Calculated properties

HISS predicts that Al9In3N2 [P-3m1] has an average volume per atom of 17.3 Å³ per atom.

GAM gives IrNi3Cu4 [I4/mmm] (at 15 GPa) a net magnetic moment μ of 0.23 μB per atom.

AM05+SOC predicts that Co5GaAs [P4/mmm] has a calculated VBM–CBM gap of 0.00 eV.

GGA-PBEsol gives GdHgAsO [P4/nmm] (remark: doubtful: the gap is so narrow that the bands may be inverted) a directional harmonic mean hole mass ⟨1/mh*⟩⁻¹ of 0.148 m0.

r²SCAN gives Mg3Pb3Cu4In4 [Cm] (ordered, space group Cm, 88% unlike pairs) a D(E) averaged from about 0.4 eV below to about 0.4 eV above EF of 0.324 states/eV per atom.

GGA-PBEsol predicts that weberite-type Gd3NbO7 [C2221] has an enthalpy of formation of -3.42 eV per atom.

GGA-PBEsol gives WNb2MoAs4 [Pmm2] a D(E) averaged from about 0.2 eV below to about 0.2 eV above EF of 0.464 states/eV per atom.

HSE gives Zr4AsSe5 [C2/m] (-1.2% (001) biaxial strain) an average volume per atom of 23.1 Å³ per atom.